Computed values

bixbyite In2O3 (Ia-3), N on O's site next to interstitial H, charge 0 by r2SCAN → QTAIM charge of a single In atom 3.3 Å away from the defect centre 1.92 e, QTAIM charge of a single O atom 3.3 Å away from the defect centre -1.29 e, O Bader charge averaged over 2 atoms located 3.4 Å from the center of the defect -1.29 e, In Bader charge averaged over 2 atoms located 3.4 Å from the center of the defect 1.92 e, QTAIM charge of a single O atom 4.2 Å away from the defect centre -1.28 e